DFT results

- gas-phase silylation TS for TaI5 + SiH2Cl2 → Ta(SiHCl2)I4 + HI, along the singlet reaction coordinate: ωB97X-D3(BJ) abs(ν_imag) 67 cm^-1, length of the additional Ta-Cl bond between the two reactants 3.00 Å, Ta–Cl Mayer BO (additional inter-reactant bond) 0.24, Hirshfeld group charge Q of the atoms originating from the first reactant 0.04 e
- transition state for the abstraction channel leading to RuCl3 + SiH3Cl in the gas-phase reaction of RuCl4 with SiH3, reaction path with 2S+1 = 2: ωB97X-D3(BJ) abs(ν_imag) 145 cm^-1, Hirshfeld group charge Q of the atoms originating from the first reactant 0.02 e, total spin population on the atoms of the first reactant 0.12
- transition state of the gas-phase oxygen transfer Ru(C6H6) + N2O → RuO(C6H6) + N2, along the singlet reaction coordinate: ωB97X-D3(BJ) abs(ν_imag) 118 cm^-1, Ru–N bond length for the shorter additional bond between the two reactants 1.82 Å, Mayer bond order of the shorter additional Ru-N bond between the two reactants 1.23, ruthenium–nitrogen interatomic distance (longer additional reactant–reactant bond) 2.73 Å, Ru–N Mayer bond order (longer extra bond linking the reactants) 0.19, Hirshfeld group charge Q of the atoms originating from the first reactant 0.54 e
- transition state of the gas-phase reaction Al(CH3CH(CH3)O)(CH3)2 + Si(CH3)(OSiH3)3 → Al(CH3)3 + Si(OSiH3)3(OCH(CH3)2), singlet path; second reactant: a molecular model of a methyl; surface modeled: a low-k organosilicate: ωB97X-D3(BJ) (remark: another of the model's groups binds in the highest saddle, which may lie too low) abs(ν_imag) 71 cm^-1, length of the additional Al-H bond between the two reactants 1.91 Å, Al–H Mayer BO (additional inter-reactant bond) 0.17, Hirshfeld group charge Q of the atoms originating from the first reactant 0.13 e
- transition state of the gas-phase reaction Al(CH3CH(CH3)O)(CH3)2 + SiH(NH2)3 → AlH(CH3CH(CH3)O)(CH3) + Si(CH3)(NH2)3, singlet path; second reactant: a molecular model of a hydride on nitride; surface modeled: silicon nitride: ωB97X-D3(BJ) (remark: another of the model's groups binds in the highest saddle, which may lie too low) abs(ν_imag) 117 cm^-1, length of the additional Al-Si bond between the two reactants 2.55 Å, Al–Si Mayer BO (additional inter-reactant bond) 0.26, length of the additional Al-N bond between the two reactants 1.94 Å, Al–N Mayer BO (additional inter-reactant bond) 0.72, Hirshfeld group charge Q of the atoms originating from the first reactant 0.03 e
- transition state for the gas-phase ligand-exchange reaction BCl3 + AlI3 → BCl2I + AlClI2, step 1 of 2 along the singlet reaction coordinate: ωB97X-D3(BJ) abs(ν_imag) 106 cm^-1, Hirshfeld group charge Q of the atoms originating from the first reactant 0.10 e
- transition state of the gas-phase oxygen transfer Ru(chd)(CO)2 + N2O → RuO(chd)(CO)2 + N2, singlet path; chd: 1,3-cyclohexadiene: ωB97X-D3(BJ) abs(ν_imag) 846 cm^-1, Hirshfeld group charge Q of the atoms originating from the first reactant 0.08 e
- transition state of the gas-phase silylation Pt(CH3)2(cod) + SiH4 → Pt(SiH3)(CH3)(cod) + CH4, singlet path, step 2 of 2; cod: 1,5-cyclooctadiene: ωB97X-D3(BJ) abs(ν_imag) 938 cm^-1, length of the additional Pt-H bond between the two reactants 1.60 Å, Pt–H Mayer BO (additional inter-reactant bond) 0.58, C–Si bond length for the shorter additional bond between the two reactants 2.81 Å, Mayer bond order of the shorter additional C-Si bond between the two reactants 0.13, carbon–silicon interatomic distance (longer additional reactant–reactant bond) 3.01 Å
- transition state of the gas-phase ligand exchange TiCpCl3 + Al(CH3)3 → Ti(CH3)CpCl2 + Al(CH3)2Cl, step 2 of 2 along the singlet reaction coordinate: ωB97X-D3(BJ) abs(ν_imag) 80 cm^-1, Hirshfeld group charge Q of the atoms originating from the first reactant -0.04 e
- transition state of the gas-phase reaction Al(CH3)3 + Si(OH)3(Si(OH)3) → Al(Si(OH)3)(CH3)2 + Si(OH)3(CH3), singlet path, step 2 of 2; second reactant: a molecular model of an oxygen vacancy, which is an Si-Si bond; surface modeled: silica: ωB97X-D3(BJ) (remark: another of the model's groups binds in the highest saddle, which may lie too low) abs(ν_imag) 81 cm^-1, length of the additional Al-O bond between the two reactants 1.79 Å, Al–O Mayer BO (additional inter-reactant bond) 0.86, Hirshfeld group charge Q of the atoms originating from the first reactant 0.24 e
- the transition state of the gas-phase ligand exchange In(CH3)3 + Si2H6 → InH(CH3)2 + CH3SiH2SiH3, singlet path: ωB97X-D3(BJ) abs(ν_imag) 407 cm^-1, length of the additional In-Si bond between the two reactants 2.83 Å, In–Si Mayer BO (additional inter-reactant bond) 0.22, Hirshfeld group charge Q of the atoms originating from the first reactant 0.14 e
- transition state of the gas-phase oxygen transfer MoOCl3 + CO → MoCl3 + CO2, reaction path with 2S+1 = 2: ωB97X-D3(BJ) abs(ν_imag) 674 cm^-1, length of the additional Mo-C bond between the two reactants 2.02 Å, Mo–C Mayer BO (additional inter-reactant bond) 0.74, Hirshfeld group charge Q of the atoms originating from the first reactant 0.08 e, total spin population on the atoms of the first reactant 0.98